Calculated properties

At the HSE06 hybrid DFT level, the neutral Lu_i defect in monoclinic Lu2 O4 Zn1 (space group C2/m) (28-atom cell) shows a maximum host-atom displacement of 1.616 Å.

According to TASK, monoclinic Ag1 Pt4 (space group C2/m) has an electronic density of states near the Fermi level (within about 0.2 eV) of 1.266 states/eV per atom.

According to DFT (PBEsol), cubic Ge1 In1 Na1 (space group F-43m) has an electronic density of states near the Fermi level (within about 0.4 eV) of 0.108 states/eV per atom.

At the r2SCAN+SOC level, the (100) facet of tetragonal Au1 Cu2 S4 Si1 (space group I-42m) (10.7 Å film) (remark: doubtful: it includes the strain energy of another functional's geometry) shows a surface energy per unit area of 0.51 J m-2.

According to BEEF-vdW, the neutral Zn_i defect in tetragonal Ga3 La2 Pd1 Zn4 (space group P-4m2) (30-atom cell, from the pure elements) (remark: doubtful: it includes the strain energy of another functional's geometry) has an E_form of 1.55 eV.

At the DFT (PBEsol) level, tetragonal Ca2 Ir1 La1 Sr1 (space group P4/mmm) shows an electronic density of states near the Fermi level (within about 0.4 eV) of 0.740 states/eV per atom.

According to HSEsol, the (010) facet of monoclinic Al1 Ca2 Ga3 (space group Cm) (4.5 Å film) (remark: doubtful) has an electronic density of states near the Fermi level (within about 0.2 eV) of 0.686 states/eV per atom.

At the r2SCAN meta-GGA level, the Ge_Al defect (next to 12 Sc) in monoclinic Al3 Sc5 (space group C2/m) (1 in 12) shows a unit-cell edge length a of 6.105 Å, a b-axis length of 6.106 Å, a unit cell dimension c of 9.306 Å, a mean dopant-site bond length (CN = 12) of 3.137 Å and a per-atom volume change ΔV/V0 of -0.644 %.

According to rVV10, the (100) surface of CaGa2Al2 (space group P4/nmm) (4.3 Å film) has a WF of 4.02 eV.

According to r2SCAN meta-GGA, the Pd_Pt defect (site 3 of 4) in tetragonal In2 Pt9 W1 (space group P4/mmm) (1 in 18) has an electronic density of states near the Fermi level (within about 0.4 eV) of 0.485 states/eV per atom.

According to DFT (PBEsol), cubic Li1 O6 Ru1 Sr2 (space group Fm-3m) has an electronic density of states near the Fermi level (within about 0.4 eV) of 0.469 states/eV per atom.

According to DSH, rhombohedral B2 Mn1 O6 Sr1 (space group R-3) has a calculated max. energy gap near EF of 4.559 eV, a calculated HOMO-LUMO gap of 4.559 eV and a largest on-site spin moment of 2.980 μB.